Calculated properties

We ran scalar-relativistic r²SCAN on an isolated pair of neutral Lu and Re atoms (lowest electronic state found, relative to the separate atoms) (remark: not checked against measurements; lacks spin-orbit coupling, which matters here) and found that its interaction potential at an internuclear distance of 1.8 Å is 1.983 eV, its interaction potential at an internuclear distance of 2 Å is -1.005 eV and its interaction potential at an internuclear distance of 2.2 Å is -2.120 eV.

When an isolated system of one neutral rhenium atom and one neutral thallium atom (lowest state found, E(AB) − E(A) − E(B)) is calculated with scalar-relativistic Hartree-Fock (remark: not checked against measurements), the interaction potential at an internuclear distance of 1 Å is 349.9 eV and the interaction potential at an internuclear distance of 1.1 Å is 224.7 eV.